With DFT-PBEsol, we obtain for the (010) surface of Ag5F6 in C2/m (9.7 Å film) a surface energy of 0.6 J/m².